Within LAK, Ca2WTeO8 (No. 82) (remark: doubtful) is found to have a hole effective mass (harmonic mean over directions) of 2.945 mₑ.

ordered Cd0.5Zn0.5WO4 (No. 3) (+1.6% biaxial strain parallel to (100), zero out-of-plane strain) was studied in GGA-PBE (remark: doubtful), where its hole effective mass (harmonic mean over directions) equals 2.721 mₑ.